Task: estimate the HSE06 hybrid DFT result for a neutral B vacancy in Al2B2Fe2Pd (Cmmm) (35-atom supercell) (remark: doubtful).
Answer: net μ_spin per cell 18.1 Bohr magnetons

Task: estimate the TM result for a neutral F vacancy (next to 2 Y) in F8LiNaY2 (Cmcm) (24-atom supercell).
Answer: net μ_spin per cell 1 Bohr magnetons and highest spin magnetic moment among all atomic sites 0.171 Bohr magnetons

Task: estimate the r2SCAN meta-GGA result for a neutral Ir vacancy in IrRh9Ti2 (P4/mmm) (relative to the pure elements, supercell of 48 atoms) (remark: doubtful).
Answer: formation energy E_f 1.46 eV

Q: What does HSE06 hybrid DFT give for HfTi2SiO8 (Imm2)?
A: The lattice parameter a is 6.400 Å, the b is 6.457 Å, the cell parameter along the c axis is 5.923 Å, the crystallographic density D_x is 5.838 g/cm^3, the mean nearest-neighbor separation is 1.860 Å and the separation of the closest pair of atoms is 1.770 Å.

Q: What does r2SCAN meta-GGA give for a Mo substitutional (16-fold site) in Nb (P63/mmc) (1-in-36 replacement)?
A: The density of states within about 0.4 eV of the Fermi energy is 0.764 states/eV per atom.

Task: estimate the r²SCAN+D3(BJ) result for Al substituting for Sn in TaSn2S4Se2 (P-3m1) (1 in 8).
Answer: energy of substitution -1.07 eV

Q: What does r2SCAN meta-GGA give for the (110) surface of AgCu3 (P4/mmm) (11.4 Å film)?
A: The mean nearest-neighbor separation is 2.501 Å, the film thickness measured between the outermost atomic centers is 9.867 Å and the separation of the closest pair of atoms is 2.420 Å.

Task: estimate the r²SCAN+D3(BJ) result for the (110) surface of Ca3MgIn4 (P4/mmm) (13.1 Å film).
Answer: calculated bandgap 0.00 eV

Q: What does r²SCAN+D3(BJ)-ATM+SOC give for an isolated sheet of InS (R-3m) (2-layer slab)?
A: The cleaving energy is 0.23 J/m2.

Q: What does SevenNet-l3i5 (machine-learned potential) give for a (111) slab of L12 Fe3Ni (Pm-3m) (4.0 Å thick film)?
A: The surface energy is 1.47 J/m2.

Q: What does r2SCAN meta-GGA give for Cd-site Sb (site 1 of 3) in Cd3HgSe3Te (P3m1) (x_Sb = 8.33%)?
A: The lattice parameter a is 4.443 Å, the cell parameter along the c axis is 14.47 Å, the mean distance between the dopant and its 4 nearest neighbours is 2.902 Å and the atomic volume change ΔΩ/Ω_0 is 1.398 %.

Task: estimate the GGA-PBEsol result for the (100) surface of HfWS4 (P21) (11.3 Å film).
Answer: ionization potential 4.93 eV

Task: estimate the PBEsol+SOC result for a neutral Ba vacancy (next to 2 Se and 4 Te) in Ba4SeTe3 (Cmmm) (32-atom supercell) (remark: doubtful: the moment doesn't fit the electron count, so bands are partly filled on this k-mesh).
Answer: net μ_spin per cell 0.851 Bohr magnetons, highest spin magnetic moment among all atomic sites 0.114 Bohr magnetons and maximum absolute local orbital moment 0.035 Bohr magnetons

Task: estimate the GGA-PBEsol result for the (11-20) surface of MgCd3Se3Te (P3m1) (8.7 Å film).
Answer: ionization potential 5.70 eV

Task: estimate the BEEF-vdW result for AlFe2Hf (P4/mmm).
Answer: density of states within about 0.4 eV of the Fermi energy 1.040 states/eV per atom, near-E_F spin polarization -39.11 % and highest spin magnetic moment among all atomic sites 0.401 Bohr magnetons

Task: estimate the HSE06 hybrid DFT result for CSi5 (P-3m1).
Answer: density of states within about 0.4 eV of the Fermi energy 0.029 states/eV per atom